DFT results

## Cd7Sn in Fm-3m
HSE12 results
wavenumber of the lowest-lying optical phonon at the Brillouin zone centre (negative if imaginary): 40.06 cm⁻¹

## Ca2 Cd1 O6 W1 in I4/m, at 6 GPa
DFT (PBEsol) results
wavenumber of the lowest-lying optical phonon at the Brillouin zone centre (negative if imaginary): -181.4 cm⁻¹
mean high-frequency relative permittivity: 4.941
polarization-averaged long-wavelength refractive index: 2.223
birefringence n_∥ − n_⊥ relative to the optic axis: 0.003

## B2 Ni2 Zr1 in I4/mmm
SevenNet-l3i5 (machine-learned potential) results
wavenumber of the lowest-lying optical phonon at the Brillouin zone centre (negative if imaginary): 172.3 cm⁻¹

## LaRhP in P-6m2
DFT (PBEsol) results
wavenumber of the lowest-lying optical phonon at the Brillouin zone centre (negative if imaginary): 98.32 cm⁻¹
ρ_ph(300 K) in the ab plane: 50.93 micro-ohm cm
phonon contribution to the c-axis resistivity at 300 K: 407.6 micro-ohm cm
total EPC strength λ: 1.231
electron MFP at 300 K: 2.172 nm
measured: LaRhP (I41md): electron–phonon coupling constant 0.52

## Fe1 Mn1 Sn2 in Fm3̄m
PET-OMat-S (machine-learned potential) results
wavenumber of the lowest-lying optical phonon at the Brillouin zone centre (negative if imaginary): 150.0 cm⁻¹

## Br1 I7 O2 Te2 in P1
r2SCAN+rVV10 results
wavenumber of the lowest-lying optical phonon at the Brillouin zone centre (negative if imaginary): 14.58 cm⁻¹

## Ag1 Cd2 In1 Se4 in Cm
r2SCAN meta-GGA results
wavenumber of the lowest-lying optical phonon at the Brillouin zone centre (negative if imaginary): 21.09 cm⁻¹

## Mg1 Ni2 Ta1 in Fm3̄m
BEEF-vdW results
wavenumber of the lowest-lying optical phonon at the Brillouin zone centre (negative if imaginary): 127.3 cm⁻¹

## Ag1 Ca1 Na1 S4 Sn1 in I4̄
MACE-MPA-0 (machine-learned potential) results
wavenumber of the lowest-lying optical phonon at the Brillouin zone centre (negative if imaginary): 53.59 cm⁻¹

## Cl2 S1 Sr2 in R3̄m, on the lattice of Sr2SBr2
r2SCAN+D3(BJ) results
wavenumber of the lowest-lying optical phonon at the Brillouin zone centre (negative if imaginary): 65.48 cm⁻¹

## Ba3 O9 Sr1 Ta2 in P3̄m1, +2.4% biaxial strain in the (10-10) plane, other dimensions held
DFT (PBEsol) results
wavenumber of the lowest-lying optical phonon at the Brillouin zone centre (negative if imaginary): -97.19 cm⁻¹

## L12 MnPd₃
HSE06 hybrid DFT results
wavenumber of the lowest-lying optical phonon at the Brillouin zone centre (negative if imaginary): 139.6 cm⁻¹

## L12 Pt₃Ag, +2.4% biaxial strain in the (001) plane, other dimensions held
HSE06 hybrid DFT results
wavenumber of the lowest-lying optical phonon at the Brillouin zone centre (negative if imaginary): 106.4 cm⁻¹

## Al1 Be2 Cu1 Te4 in I4̄2m
DFT (PBEsol) results
wavenumber of the lowest-lying optical phonon at the Brillouin zone centre (negative if imaginary): 74.84 cm⁻¹
mean high-frequency relative permittivity: 8.671
polarization-averaged long-wavelength refractive index: 2.945
birefringence n_∥ − n_⊥ relative to the optic axis: 0.008

## Cd1 Zr5 in P4/mmm
PET-MAD-S 1.6 (machine-learned potential) results
wavenumber of the lowest-lying optical phonon at the Brillouin zone centre (negative if imaginary): 62.68 cm⁻¹

## BeSiAs2 in Pna21
r2SCAN meta-GGA results
wavenumber of the lowest-lying optical phonon at the Brillouin zone centre (negative if imaginary): 90.53 cm⁻¹